Simulation summary

| Compound | Space group | Functional | Theoretical smallest valence-to-conduction band gap at the same k-point [eV] |
|---|---|---|---|
| PbB$_{2}$SnO$_{6}$ | #148 | HSE06 | 5.526 |
| Zn3S2Se | Imm2 | evGW0@PBEsol | 3.116 |